1. WCl$_{4}$(C$_{2}$H$_{4}$)⁺ formation from gas-phase WCl$_{5}$(C$_{2}$H$_{4}$) (e⁻ + WCl$_{5}$(C$_{2}$H$_{4}$) → WCl$_{4}$(C$_{2}$H$_{4}$)⁺ + Cl + 2e⁻): ωB97M-V//ωB97X-D3(BJ) (remark: not checked against measurements) 0 K thermochemical threshold energy 10.54 eV
2. gas-phase dissociative electron attachment e⁻ + MoCp2(OH) → MoCp2 + OH⁻: PBE0-D3(BJ)//ωB97X-D3(BJ) (remark: not checked against measurements) 0 K thermochemical threshold energy 1.44 eV